Simulation summary

According to PBEsol, hexagonal AsAuC₂Mn₄ [P6̄m2, hexagonal] has an enthalpy of formation of -0.10 eV/atom.
According to r2SCAN, orthorhombic SiV₅ [Cmmm, orthorhombic] has an enthalpy of formation of -0.28 eV/atom.
At the OFR2 level, tetragonal InLa₂Pd₄Zn₃ [P4̄m2, tetragonal] shows a density of electronic states g(E) within roughly 0.4 eV on either side of the Fermi level of 0.617 states/eV per atom.
At the r2SCAN level, the neutral N self-interstitial (Nᵢ) in rhombohedral Hf₅N₆Zr [R32, rhombohedral] (calculated in a cell of 48 atoms) shows a density of electronic states g(E) within roughly 0.4 eV on either side of the Fermi level of 0.228 states/eV per atom.
According to vdW-DF-cx, the (001) triclinic RbS₂Sb surface [P1̄, triclinic] (11.5 Å thick film) has a theoretical energy band gap of 1.80 eV.
According to r2SCAN, Br at the B position (Br_B) (3-fold site) in orthorhombic B₄Ta₃ [Immm, orthorhombic] (1 out of 20) has a ΔE_sub of 11.15 eV.
According to r2SCAN, a neutral interstitial H atom (Hᵢ) in tetragonal CrNi₆Sb [P4/mmm, tetragonal] (calculated in a cell of 32 atoms) has a density of electronic states g(E) within roughly 0.4 eV on either side of the Fermi level of 0.920 states/eV per atom, a degree of spin polarisation around E_F of 31.60 %, a total magnetization of the cell of 12.06 Bohr magnetons and a largest atomic spin magnetic moment of 2.653 Bohr magnetons.
According to N12, Nb at the Ag position (Nb_Ag) (5-fold site) in tetragonal Ag₆O₈SSi [I4₁/amd, tetragonal] (1 out of 12) (remark: doubtful: the moment doesn't fit the electron count, so bands are partly filled on this k-mesh) has a total magnetization of the cell of 0.503 Bohr magnetons and a largest atomic spin magnetic moment of 0.410 Bohr magnetons.